Simulation summary

Within r²SCAN, BaMgAu2Zn2 (P-3m1) (remark: doubtful) is found to have a c-axis Drude plasma frequency of 2.429 eV and a ρλ product along [001] of 41.93 10⁻¹⁶ Ω m². Within r²SCAN, PtCu (P4/nmm) (on the lattice of PtAu) (remark: doubtful) is found to have a c-axis Drude plasma frequency of 4.356 eV. Within PBEsol, BaLaPd2As2 (P-3m1) (remark: doubtful) is found to have a c-axis Drude plasma frequency of 0.647 eV and a ρλ product along [001] of 689.6 10⁻¹⁶ Ω m². Within PBEsol, Zr5Li (P4/mmm) (remark: doubtful) is found to have a c-axis Drude plasma frequency of 2.823 eV. ordered Ba0.5Ca0.5CuAg (P-3m1) was studied in PBEsol (remark: doubtful), where its c-axis Drude plasma frequency equals 3.094 eV and its ρλ product along [001] equals 32.63 10⁻¹⁶ Ω m². Within r²SCAN, La2AgZn3 (P-6m2) (remark: doubtful) is found to have a c-axis Drude plasma frequency of 4.053 eV and a ρλ product along [001] of 13.05 10⁻¹⁶ Ω m². Ti3WIn2 (P4/mmm) was studied in r²SCAN (remark: doubtful), where its c-axis Drude plasma frequency equals 1.342 eV. LaZnAs (P3m1) was studied in PBEsol (remark: doubtful), where its c-axis Drude plasma frequency equals 1.174 eV.